Computed values

CaLa2CSn [Cmmm]; PBEsol; V/N: 26.3 Å³ per atom
CrAs<sub>2</sub> (chromium diarsenide) [Cmc2<sub>1</sub>], (010) facet, 5.7 Å film; r2SCAN; average nearest-neighbor distance: 2.470 angstrom; height difference between the highest and lowest nuclei in the film: 5.236 angstrom; shortest interatomic distance d<sub>min</sub>: 2.429 angstrom
Si<sub>5</sub>CGe<sub>4</sub> [Cm], substitutional Mn impurity at the Si site (site 4 of 5), 1 in 20; PBEsol; lattice parameter along the a axis: 19.74 angstrom; b-axis length: 3.673 angstrom; lattice constant c: 5.276 angstrom; ⟨d⟩ from the doped site to its 4 NNs: 2.301 angstrom; change in average atomic volume: -1.351 %
GaSnBi, film, in (110) orientation,, about 12 Å thick, with Zn for the outermost Ga; vdW-DF; WF: 3.95 eV
(100) RbMgAgTe<sub>2</sub> surface [I-4m2], 9.0 Å film; LDA (remark: doubtful: the cells may differ in a second way, such as a distortion that only some of them made, so their differences needn't come from the stated change); calculated bandgap: 1.28 eV
Mg<sub>4</sub>CdHgZn<sub>2</sub>Se<sub>8</sub> [Pm]; GW (G0W0@r2SCAN); calculated bandgap: 2.04 eV
LaYPt2 [Amm2], Zr substituting for La, 1 in 6; r2SCAN; DOS near E<sub>F</sub> (about ±0.4 eV): 0.662 states/eV per atom
(110) CaLaYAg surface [P4mm], 7.7 Å film; r2SCAN; DOS near E<sub>F</sub> (about ±0.2 eV): 1.103 states/eV per atom
MgCd<sub>2</sub>Cl<sub>6</sub>, neutral Cl vacancy (next to 1 Cd and 2 Mg) in a sheet, 27-atom cell; r2SCAN; total spin magnetic moment of the cell: 1 μB; maximum atom-resolved spin moment: 0.311 μB
BaMgZn<sub>2</sub>Ga<sub>2</sub> [P-3m1]; r2SCAN; lattice parameter along the a axis: 4.401 angstrom; lattice constant c: 7.909 angstrom
CsB2TaO6 [Pmn21], S substituting for O (site 1 of 4), 1 in 24; SCAN0; calculated largest eigenvalue gap in the neighborhood of the Fermi level: 4.825 eV; calculated energy of the lowest unoccupied state relative to the highest occupied state: 4.825 eV
VW2B2 [P4/mbm], Sn substituting for V, 1 in 6; r2SCAN; substitution energy: 4.63 eV